Simulation summary

When the first intermediate (IM1) of the aqueous WO2(OH)-OWO2OH + H2SO4 reaction (W–O cleavage, WO3 cluster model) (3 further explicit waters, etchant at 1 mol/L, its parts already together, a path on which the metal first binds the new group; at this point: with the bond whole and a new group other than water on the metal) is calculated with ωB97M-V/SMD//B3LYP-D4, the W-O Wiberg bond order (bond to the leaving group) is 0.73, the intrinsic atomic orbital charge on the central W is 2.05 e and the intrinsic atomic orbital charge on the leaving O is -0.79 e.